Simulation summary

orthorhombic ordered Ta0.5Nb0.5VN2 [#25]; MACE-MPA-0 (machine-learned potential); bulk modulus 321 GPa